First-principles data

Formula	Space group	System	Method	Remark	Result
IrSi	Pnma	free-standing 1.66 nm thick (101) film, 24 atomic layers, both faces Ir-terminated and cut 0.21 Å above the next Si layer	DFT-r2SCAN	not checked against measurements; magnetic here, unlike the bulk, perhaps spuriously	excess energy over the bulk crystal (0 K) 0.255 eV/atom; excess energy per nominal surface area (0 K) 2.40 J/m²
AlSc	Pm-3m	substrate-free layer, 0.48 nm thick, parallel to the (110) plane, thickness of 2 atomic planes	RPBE on rescaled r2SCAN geometries	not checked against measurements	excess energy over the bulk crystal (0 K) 0.583 eV/atom; excess energy per nominal surface area (0 K) 1.14 J/m²
TaN	P-6m2	substrate-free layer, 3.03 nm thick, parallel to the (0001) plane, 21 atomic planes, top and bottom surfaces terminated by tantalum	PBEsol on rescaled r2SCAN geometries	not checked against measurements	excess energy over the bulk crystal (0 K, surplus atoms referred to Ta metal) 0.150 eV/atom; excess energy per nominal surface area (0 K, surplus atoms referred to Ta metal) 3.41 J/m²
Cu2Al3	P-3m1	free-standing 0.41 nm thick (11-20) film, 2 atomic layers	DFT-r2SCAN	not checked against measurements	excess energy over the bulk crystal (0 K) 0.500 eV/atom; excess energy per nominal surface area (0 K) 1.13 J/m²
TiSi2	Cmcm	unsupported nanowire of diameter 0.78 nm with its axis along [100], made, Ti4Si8 per period, 12 atoms in total	RPBE on rescaled r2SCAN geometries	not checked against measurements	excess energy over the bulk crystal (0 K) 0.836 eV/atom; excess energy per nominal surface area (0 K) 1.81 J/m²